compound; symmetry; system; theory; result
In₂TeS₂; I4₁md, no. 109; -; HSE06 with spin-orbit coupling where it matters, at 300 K; HSE06 density-of-states hole mass mdh 1.40 m_e
SnP₂S₆; R3, no. 146; -; HSE06 with spin-orbit coupling where it matters, at 300 K; HSE06 density-of-states hole mass mdh 4.27 m_e
Ag₃VO₄; C2/c, no. 15; -; HSE06 with spin-orbit coupling where it matters, at 300 K; "HSE06 density-of-states hole mass mdh 2.37 m_e; m*_DOS,e (HSE06) 2.54 m_e"
Ag₃AsSe₄; Pmn2₁, no. 31; -; HSE06 with spin-orbit coupling where it matters, at 300 K; HSE06 density-of-states hole mass mdh 1.53 m_e
ZnInAsSe; R3m; -; HSE06 with spin-orbit coupling where it matters, at 300 K; HSE06 density-of-states hole mass mdh 0.35 m_e
TiSn₄O₁₀; P-42₁m, no. 113; carriers: holes; HSE06 with spin-orbit coupling where it matters, at 300 K; HSE06 density-of-states hole mass mdh 2.68 m_e
chalcopyrite ZnSnP2; I-42d; -; HSE06 with spin-orbit coupling where it matters, at 300 K; HSE06 density-of-states hole mass mdh 0.73 m_e
AgIn₃As₂S₂; P-4m2, no. 115; -; HSE06 with spin-orbit coupling where it matters, at 300 K; HSE06 density-of-states hole mass mdh 0.51 m_e
HfS3; P21/m; -; HSE06; "HSE06 density-of-states hole mass mdh 1.99 m_e; valence-band Nv*K* at the HSE06 level 3.5; minimum effective mass of holes over all directions at the HSE06 level 0.38 m_e; HSE06-calculated hole mass mh along the highest-mass direction 4.40 m_e; min[E_VB1(k) − E_VB2(k)] for the top two valence bands near the VBM (HSE06) 0.08 eV; assured hole complexity factor calculated with the HSE06 hybrid functional 3.5"
AgZnInSe₃; Cc, no. 9; carriers: holes; HSE06 with spin-orbit coupling where it matters, at 300 K; HSE06 density-of-states hole mass mdh 0.76 m_e